Calculated properties

Formula	System	Functional	Remark	net number of Ir atoms deposited per unit area per cycle at 200 °C [atoms/nm²]
thermal atomic layer deposition of Ir on Ir(100) from Ir(CH2CHCH2)(CO)3 and N2H4, with Ir(CH2CHCH2)(CO)3 dosed first	doses: 10 Pa for 2 s then 100 Pa for 10 s, with 5 s purges	a mean-field microkinetic model on rev-vdW-DF2 (worse than guessing on published processes)	this model missed its lab check; the precursor already loosens a ligand as it lands; the model has no sink for the precursor's carbon, so any that stays limits growth; by-products leave only because the model's crowding weakens their binding; self-limited growth, with solid C favoured	0.31